First-principles data

Task: estimate the rev-vdW-DF2 on r²SCAN+rVV10 geometries result for single Mo atom on freestanding 1T-TiS2 monolayer with two S vacancies at nearest sites on opposite faces (remark: the same calculation in r2SCAN+rVV10 missed its lab check; the empty opening is metastable; a lower state that displaces an atom of the sheet isn't counted).
Answer: binding energy (at its deepest site, against the free atom, positive if bound) 4.99 eV and energy relative to an adatom on the pristine sheet (at its deepest site) 0.01 eV

Q: What does rev-vdW-DF2 give for the conversion of surface-bound RuF5 and Si(CH3)3 into surface-bound RuF4 and SiF(CH3)3 on Ru(0001) (remark: further bonds break past the saddle)?
A: The Ru-F distance in the transition state (breaking bond) is 2.06 Å, the F-Si distance in the transition state (forming bond) is 2.51 Å, the magnitude of the transition state's imaginary frequency (rigid slab) is 102 cm-1, the net Bader charge on the adsorbate in the transition state is -1.33 e and the zero-point correction to the forward barrier is -0.01 eV.

Task: estimate the r²SCAN result for the nitrogen-on-oxygen substitutional defect in InGaZnO4 (amorphous, low density, 5.24 g/cm³) (at an O site originally bonded to Zn at 2.00 Å, In at 2.04 Å, In at 2.05 Å) (remark: a learned potential made the glass; not checked against measurements, and a related check on crystals missed; a single hole may be bound too weakly; one site in one model).
Answer: transition level below conduction band (+1/0) 0.54 eV, transition level below conduction band (0/-1) 0.50 eV, transition level above valence band (+1/0) 0.73 eV and transition level above valence band (0/-1) 0.77 eV

Q: What does PBEsol give for Pt_6 on one layer of hexagonal BN (h-BN) (lowest form found, unreacted with the surface) (remark: the same calculation in r2SCAN+rVV10 missed its lab check; the program warned about an electronic state; a cluster changed between flat and heaped in this method; the flat form isn't level)?
A: The binding energy per atom against free atoms (positive if bound) is 4.13 eV.

Q: What does LAK on r²SCAN geometries give for a Ga atom (bonded to 4 O at 1.85 to 1.90 Å) (the lower in coupling of 2 such) in amorphous In-Ga-Zn oxide (In:Ga:Zn = 2:2:1) (defect-free, quenched sample 7) (remark: such values missed their lab check; a learned potential made the glass)?
A: The quadrupole coupling C_Q of ⁷¹Ga is 11.3 MHz.

Task: estimate the RPBE//rev-vdW-DF2 result for the reaction CH3CO* → CH3* + CO* on Ir(211) (remark: not checked against measurements).
Answer: reaction energy (each species adsorbed separately) -0.86 eV

Q: What does HSE06 give for K migration by the interstitial mechanism in monoclinic HfO2 [P21/c] (path: the lowest for long-range travel along one line, charge +1) (remark: a rival form or path lies close; not checked against measurements)?
A: The lowest principal value of the saddle's elastic dipole less the ground state's orientation average (positive if it expands the crystal) is -0.9 eV, the middle principal value of the saddle's elastic dipole less the ground state's orientation average (positive if it expands the crystal) is 16.0 eV and the highest principal value of the saddle's elastic dipole less the ground state's orientation average (positive if it expands the crystal) is 17.6 eV.

Q: What does HSE06 give for the Pb_Si defect in zincblende Ge0.5Si0.5 [F-43m] (ordered model, neutral)?
A: The on-site force constant of Pb (in any direction) is 11.7 eV/Å².

Q: What does HSE06 on r²SCAN geometries give for an O atom (neighbours Ga at 1.80 Å (which has 4 O), Zn at 1.90 Å (4 O), Ga at 1.98 Å (5 O); 2.53 Å from the defect) at an O vacancy (charge +1; the missing O was bonded to 3 Ga; nearest metals Ga at 1.5 Å, Ga at 2.0 Å, Ga at 2.9 Å, Zn at 3.4 Å and Ga at 3.5 Å) in a-GaZnO (Ga:Zn = 2:1) (remark: a learned potential made the glass; this form is never the stable one in HSE06)?
A: The net s spin on the atom (in its PAW sphere) is 0.003 electrons and the net p spin on the atom (in its PAW sphere) is 0.036 electrons.

Q: What does PBE0-D3(BJ) give for gaseous O3?
A: The O-O distance is 1.26 Å.

Q: What does HSE06 (relaxed in HSE06) give for N_O in amorphous In-Ga-Zn-O (In:Ga:Zn = 1:2:1) (at an O site originally bonded to Ga at 1.88 Å, Ga at 1.93 Å, Ga at 1.98 Å) (remark: a learned potential made the glass; not checked against measurements, and a related check on crystals missed; the RPA puts such levels lower in energy; one site in one model; includes a lasting rearrangement of the glass)?
A: The transition level below conduction band (+1/-1) is 0.96 eV.

Q: What does r²SCAN+rVV10 give for one CH4 molecule in a-SiO2 (at one cell's bottleneck, in a ring of 7 Si and 7 O atoms, centred 2.02 Å from the nearest atom of the undisturbed glass, closest contact H to O 1.96 Å, at the transition state) (remark: a learned potential made the glass)?
A: The Bader charge of the molecule is 0.00 e, the longest bond length in the molecule is 1.086 Å, the largest displacement of an atom of the glass is 0.80 Å and the strain energy of the glass is 0.76 eV.

Task: estimate the r²SCAN+rVV10 result for one He atom in a-ZrO2 (at one cell's lowest site, centred 2.2 Å from the nearest atom of the undisturbed glass, closest contact He to O 2.33 Å, at rest) (remark: a learned potential made the glass).
Answer: harmonic wavenumber of the guest with the glass held still (highest mode) 470 cm-1, harmonic wavenumber of the guest with the glass held still (2nd highest mode) 290 cm-1 and harmonic wavenumber of the guest with the glass held still (3rd highest mode) 180 cm-1

Task: estimate the B2GP-PLYP-D3(BJ)//ωB97X-D3(BJ) result for the gas-phase EI fragmentation pathway GaBr2I + e⁻ → GaBrI + Br⁺ + 2e⁻ (remark: not checked against measurements).
Answer: thermochemical threshold energy at 0 K 15.12 eV

Q: What does LDA on r²SCAN+rVV10 geometries give for the 180° domain wall on the (100) plane in tetragonal BaTiO3 (with a and b clamped to SrTiO3) (remark: not checked against measurements; may not be converged with the cell's length)?
A: The barrier for the whole wall to move one step is 94.2 mJ/m².

Task: estimate the B2GP-PLYP-D3(BJ)//ωB97X-D3(BJ) result for the gas-phase dissociative ionization e⁻ + SiClBr2 → SiClBr⁺ + Br + 2 e⁻ (remark: not checked against measurements).
Answer: thermochemical threshold energy at 0 K 11.50 eV